Computed values

Task: estimate the r²SCAN result for Mg3Al (P63/mmc).
Answer: mean Bader charge on magnesium atoms 1.25 e and mean Bader charge on aluminum atoms -3.74 e

Q: What does r²SCAN give for tetragonal ScNi8 (No. 139)?
A: The mean Bader charge on scandium atoms is 1.50 e and the mean Bader charge on nickel atoms is -0.19 e.

Task: estimate the r²SCAN result for Ba3Ge6O12N2 (P-3).
Answer: mean Bader charge on barium atoms 1.68 e, mean Bader charge on germanium atoms 2.37 e, mean Bader charge on oxygen atoms -1.32 e and mean Bader charge on nitrogen atoms -1.69 e

Q: What does r²SCAN give for tetragonal Zr2PdGa (No. 123)?
A: The mean Bader charge on zirconium atoms is 1.17 e, the mean Bader charge on palladium atoms is -1.40 e and the mean Bader charge on gallium atoms is -0.94 e.

Task: estimate the r2SCAN+rVV10 result for BaMnS2 (Pnma).
Answer: mean Bader charge on barium atoms 1.49 e, mean Bader charge on manganese atoms 1.15 e and mean Bader charge on sulfur atoms -1.32 e

Task: estimate the r2SCAN+U result for rhombohedral Ga2CrVO6 (No. 146).
Answer: mean Bader charge on gallium atoms 1.99 e, mean Bader charge on chromium atoms 1.88 e, mean Bader charge on vanadium atoms 1.97 e and mean Bader charge on oxygen atoms -1.30 e

Task: estimate the r2SCAN+U result for CoSbO4 (Cmmm).
Answer: mean Bader charge on cobalt atoms 1.61 e, mean Bader charge on antimony atoms 3.11 e and mean Bader charge on oxygen atoms -1.18 e

Task: estimate the r²SCAN result for tetragonal Sr2Pt3Al4Si (No. 115).
Answer: mean Bader charge on strontium atoms 1.39 e, mean Bader charge on platinum atoms -2.80 e, mean Bader charge on aluminum atoms 1.74 e and mean Bader charge on silicon atoms -1.36 e

Task: estimate the r2SCAN+rVV10 result for monoclinic Cs2Mg3I8 (No. 12).
Answer: mean Bader charge on cesium atoms 0.83 e, mean Bader charge on magnesium atoms 1.68 e and mean Bader charge on iodine atoms -0.84 e

Task: estimate the r2SCAN+rVV10 result for hexagonal La3Te5 (No. 193).
Answer: mean Bader charge on lanthanum atoms 1.70 e and mean Bader charge on tellurium atoms -1.02 e

Task: estimate the r²SCAN result for orthorhombic Ca2Pd6BAs (No. 59).
Answer: mean Bader charge on calcium atoms 1.44 e, mean Bader charge on palladium atoms -0.45 e, mean Bader charge on boron atoms 0.19 e and mean Bader charge on arsenic atoms -0.35 e

Q: What does r²SCAN give for orthorhombic Pd5Pt6Cu (No. 71)?
A: The mean Bader charge on palladium atoms is 0.12 e, the mean Bader charge on platinum atoms is -0.17 e and the mean Bader charge on copper atoms is 0.44 e.

Task: estimate the r²SCAN result for B2 MgRh.
Answer: mean Bader charge on magnesium atoms 1.58 e and mean Bader charge on rhodium atoms -1.58 e

Task: estimate the r²SCAN result for monoclinic Ti8GaSb2 (No. 12).
Answer: mean Bader charge on titanium atoms 0.59 e, mean Bader charge on gallium atoms -1.52 e and mean Bader charge on antimony atoms -1.61 e

Task: estimate the r²SCAN result for orthorhombic YFe2Ga3 (No. 63).
Answer: mean Bader charge on yttrium atoms 1.65 e, mean Bader charge on iron atoms -0.18 e and mean Bader charge on gallium atoms -0.43 e

Q: What does r²SCAN give for orthorhombic Sr2GdO4 (No. 55)?
A: The mean Bader charge on strontium atoms is 1.57 e, the mean Bader charge on gadolinium atoms is 2.12 e and the mean Bader charge on oxygen atoms is -1.32 e.

Task: estimate the r²SCAN result for tetragonal Cu15Au4Ge (No. 123).
Answer: mean Bader charge on copper atoms 0.16 e, mean Bader charge on gold atoms -0.59 e and mean Bader charge on germanium atoms -0.08 e

Task: estimate the r2SCAN+rVV10 result for orthorhombic NaH2SI (No. 51).
Answer: mean Bader charge on sodium atoms 0.87 e, mean Bader charge on hydrogen atoms 0.05 e, mean Bader charge on sulfur atoms -0.18 e and mean Bader charge on iodine atoms -0.79 e

Q: What does r²SCAN give for tetragonal BaIrGe3 (No. 107)?
A: The mean Bader charge on barium atoms is 1.24 e, the mean Bader charge on iridium atoms is -1.08 e and the mean Bader charge on germanium atoms is -0.05 e.

Task: estimate the r²SCAN result for tetragonal Y2Ni4ZnGe3 (No. 115).
Answer: mean Bader charge on yttrium atoms 1.76 e, mean Bader charge on nickel atoms -0.53 e, mean Bader charge on zinc atoms -0.01 e and mean Bader charge on germanium atoms -0.47 e

Q: What does r²SCAN give for CsHgAsO4 (P-1)?
A: The mean Bader charge on cesium atoms is 0.90 e, the mean Bader charge on mercury atoms is 1.08 e, the mean Bader charge on arsenic atoms is 2.74 e and the mean Bader charge on oxygen atoms is -1.18 e.

Q: What does r2SCAN+rVV10 give for tetragonal BaLaS2F (No. 129)?
A: The mean Bader charge on barium atoms is 1.61 e, the mean Bader charge on lanthanum atoms is 1.89 e, the mean Bader charge on sulfur atoms is -1.33 e and the mean Bader charge on fluorine atoms is -0.85 e.

Task: estimate the r²SCAN result for rhombohedral Fr2CdZn3F12 (No. 166).
Answer: mean Bader charge on francium atoms 0.96 e, mean Bader charge on cadmium atoms 1.56 e, mean Bader charge on zinc atoms 1.68 e and mean Bader charge on fluorine atoms -0.71 e

Q: What does r²SCAN give for Pd5Pt5Al2 (C2/m)?
A: The mean Bader charge on palladium atoms is -0.19 e, the mean Bader charge on platinum atoms is -0.66 e and the mean Bader charge on aluminum atoms is 2.13 e.

Task: estimate the r2SCAN+U result for cubic Rb3Mn4F12 (No. 229).
Answer: mean Bader charge on rubidium atoms 0.90 e, mean Bader charge on manganese atoms 1.77 e and mean Bader charge on fluorine atoms -0.81 e

Q: What does r²SCAN give for orthorhombic Ca3Au6Zn5 (No. 59)?
A: The mean Bader charge on calcium atoms is 1.45 e, the mean Bader charge on gold atoms is -0.92 e and the mean Bader charge on zinc atoms is 0.23 e.

Q: What does r²SCAN give for orthorhombic La2RhIr4B4 (No. 69)?
A: The mean Bader charge on lanthanum atoms is 1.59 e, the mean Bader charge on rhodium atoms is -0.50 e, the mean Bader charge on iridium atoms is -0.64 e and the mean Bader charge on boron atoms is -0.03 e.

Q: What does r²SCAN give for Li8N2Te (I41md)?
A: The mean Bader charge on lithium atoms is 0.85 e, the mean Bader charge on nitrogen atoms is -2.50 e and the mean Bader charge on tellurium atoms is -1.81 e.

Task: estimate the r2SCAN+rVV10 result for trigonal Ba3CdU2S9 (No. 164).
Answer: mean Bader charge on barium atoms 1.60 e, mean Bader charge on cadmium atoms 1.04 e, mean Bader charge on uranium atoms 2.13 e and mean Bader charge on sulfur atoms -1.12 e

Task: estimate the r²SCAN result for orthorhombic La3Fe2Ge7 (No. 65).
Answer: mean Bader charge on lanthanum atoms 1.46 e, mean Bader charge on iron atoms -0.05 e and mean Bader charge on germanium atoms -0.61 e

Q: What does r²SCAN give for tetragonal LaRh3As (No. 107)?
A: The mean Bader charge on lanthanum atoms is 1.59 e, the mean Bader charge on rhodium atoms is -0.49 e and the mean Bader charge on arsenic atoms is -0.10 e.

Task: estimate the r²SCAN result for orthorhombic SrZnZr2N4 (No. 63).
Answer: mean Bader charge on strontium atoms 1.49 e, mean Bader charge on zinc atoms 0.95 e, mean Bader charge on zirconium atoms 2.33 e and mean Bader charge on nitrogen atoms -1.78 e